Cr<sub>23</sub>C<sub>6</sub> [Fm-3m]
functional: r²SCAN
vibrational free energy at 50 K: 56 meV atom⁻¹
vibrational free energy at 100 K: 55 meV atom⁻¹
vibrational free energy at 200 K: 46 meV atom⁻¹
vibrational free energy at 298 K: 29 meV atom⁻¹
vibrational free energy at 600 K: -62 meV atom⁻¹
vibrational free energy at 1000 K: -239 meV atom⁻¹

ordered Mg<sub>0.125</sub>Zn<sub>0.875</sub>O [P3m1], electron carriers
functional: HSE06+SOC
absolute Seebeck coefficient S(T = 300 K) at doping level N = 1e+18 cm⁻³: -325 uV/K
absolute Seebeck coefficient S(T = 300 K) at doping level N = 1e+19 cm⁻³: -145 uV/K
absolute Seebeck coefficient S(T = 300 K) at doping level N = 1e+20 cm⁻³: -39 uV/K

Pb2O3 [P21/c]
functional: r2SCAN+SOC
remark: The undoped crystal's own electrons and holes change the coefficient by 10 μV/K or more up to 10¹⁸ per cm³ at 900 K, and the second set's often at heavier doping and lower temperature too. Those values hang on the gap, and on giving electrons and holes the same relaxation time. r2SCAN usually makes a gap too narrow. HSE06 gives these bands a gap of 1.97 eV
intrinsic electrical conductivity divided by the relaxation time at 900 K: 0.0028 ×10¹⁸ per Ω m s

BaAsSe<sub>3</sub> [P2<sub>1</sub>/c], temperature: 600 K
functional: r2SCAN+rVV10
frequency at 50% cumulative lattice thermal conductivity: 21 cm⁻¹
frequency at 90% cumulative lattice thermal conductivity: 64 cm⁻¹

Mn<sub>3</sub>(PO<sub>4</sub>)<sub>2</sub> [P2<sub>1</sub>/c]
functional: r2SCAN+U
Mn-projected mean phonon frequency: 182 cm⁻¹
P-projected mean phonon frequency: 639 cm⁻¹
O-projected mean phonon frequency: 501 cm⁻¹

AgSbS<sub>2</sub> [Pnma]
functional: r2SCAN+rVV10
Sb–S nearest-neighbor distance: 2.44 Å
Ag–S nearest-neighbor distance: 2.50 Å

Sr<sub>2</sub>ZrSnO<sub>6</sub> [P2<sub>1</sub>/c], temperature: 300 K
functional: r²SCAN
wavenumber below which modes carry 50% of the heat in a polycrystal with 100 nm grains: 86 cm⁻¹
wavenumber below which modes carry 90% of the heat in a polycrystal with 100 nm grains: 329 cm⁻¹

CaAl<sub>2</sub>SiO<sub>6</sub> [Cc]
functional: r²SCAN
remark: signs depend on the cell's orientation
e11 coefficient: -0.36 C m⁻²
e12 coefficient: -0.44 C m⁻²
e13 coefficient: -0.08 C m⁻²
e15 coefficient: 0.13 C m⁻²
e24 coefficient: 0.06 C m⁻²
e26 coefficient: -0.07 C m⁻²

orthorhombic MgCuO2 [Cmme]
functional: r²SCAN
Cu-projected mean phonon frequency: 213 cm⁻¹
Mg-projected mean phonon frequency: 320 cm⁻¹
O-projected mean phonon frequency: 414 cm⁻¹

Li<sub>2</sub>CeBr<sub>6</sub> [P-31m]
functional: r2SCAN+rVV10
ΔE<sub>hull</sub>: 0.0 meV atom⁻¹
cohesive energy (E<sub>coh</sub>): 3.58 eV/atom
theoretical density: 4.14 g/cm^3

Sr<sub>3</sub>Ca<sub>2</sub>Si<sub>2</sub>N<sub>6</sub> [C2/c], holes
functional: HSE06+SOC
absolute Seebeck coefficient S(T = 600 K) at doping level N = 1e+18 cm⁻³: 654 uV/K
absolute Seebeck coefficient S(T = 600 K) at doping level N = 1e+19 cm⁻³: 456 uV/K
absolute Seebeck coefficient S(T = 600 K) at doping level N = 1e+20 cm⁻³: 263 uV/K
absolute Seebeck coefficient S(T = 600 K) at doping level N = 1e+21 cm⁻³: 102 uV/K

YInSeS [P-6m2]
functional: r2SCAN+rVV10
highest phonon frequency ω<sub>max</sub>: 289 cm⁻¹
maximum longitudinal phonon frequency at the Gamma point: 289 cm⁻¹
average phonon frequency: 131 cm⁻¹
Debye temperature from the mean phonon frequency: 252 K
largest phonon band gap: 0 cm⁻¹
zero-point energy: 24.4 meV atom⁻¹